Q: What does r2SCAN+rVV10 give for a free-standing HfO2 slab (parent phase: polar orthorhombic Pca21, orientation: (001), cation layers: 6) (polar axis c, with 2 × (O replaced by 2 F) on each face per 26 Å² cell, faces named by its polarization as cut) (remark: not checked against measurements; the film left that phase as it relaxed, and what it became depends on the search)?
A: The Δd_1,2/d_bulk (cation layers counted from the positive-polarization face) is 11.6 %, the Δd_2,3/d_bulk (cation layers counted from the positive-polarization face) is -8.4 %, the Δd_3,4/d_bulk (cation layers counted from the positive-polarization face) is 12.0 %, the Δd_4,5/d_bulk (cation layers counted from the positive-polarization face) is -8.4 % and the Δd_5,6/d_bulk (cation layers counted from the positive-polarization face) is 11.6 %.

Task: estimate the r2SCAN+rVV10 result for a free-standing Hf0.5Zr0.5O2 slab (parent phase: polar orthorhombic Pca21, orientation: (011), cation layers: 8) (polar axis c, Hf and Zr in alternate planes, with 5 H2O taken up on each face per 37 Å² cell) (remark: not checked against measurements).
Answer: Δd_1,2/d_bulk (cation layers counted from the positive-polarization face) -8.8 %, Δd_2,3/d_bulk (cation layers counted from the positive-polarization face) 4.0 %, Δd_3,4/d_bulk (cation layers counted from the positive-polarization face) -0.2 %, Δd_4,5/d_bulk (cation layers counted from the positive-polarization face) 2.0 %, Δd_5,6/d_bulk (cation layers counted from the positive-polarization face) -0.1 % and Δd_6,7/d_bulk (cation layers counted from the positive-polarization face) -0.4 %